First-principles data

A neutral Sn monovacancy (VSn) (site 2 of 2) in a sheet of SnBiSbTe4 (28-atom cell) was studied in DFT-r2SCAN, where its theoretical widest gap near the Fermi level equals 0.779 eV and its theoretical gap between filled and empty levels equals 0.000 eV.
An Ag substitutional on Zn (AgZn) in Be3ZnSe4 in P-43m (1 in 8) was studied in PBEsol+U (remark: doubtful), where its net spin moment of the cell equals 0.000 μB and its largest spin moment on one atom equals 0.000 μB.
Within DFT-r2SCAN, a (111)-oriented slab of Ti3Ga (about 9 Å thick, with Au for the outermost Ga) (remark: doubtful) is found to have a work function of 4.42 eV.
Mg3TiCoRh3 in I212121 was studied in DFT-PBEsol, where its energy of formation equals -0.45 eV/atom.